Calculated properties

Formula  Space group  Case  Method  Remark  Result
(11$\bar{2}$0)-oriented CsRbY$_2$Se$_4$ surface  P$\bar{6}$m2  10.4 Å thick  HSE  -  surface energy 0.51 J/m2
tetragonal TbNi2P2  I4/mmm, No. 139  -  mBEEF  doubtful: it includes the strain energy of another functional's geometry  energy of formation -0.98 eV/atom
(1 0 0)-oriented Y$_5$P$_4$S surface  I4/m  8.8 Å thick  HISS  -  calculated band gap 0.00 eV
Y$_3$Sc$_5$N$_8$  Cm  neutral N vacancy (site 5 of 8), 32 atoms/cell  GGA-PBEsol  -  density of states within about 0.4 eV of the Fermi level 0.165 states/eV per atom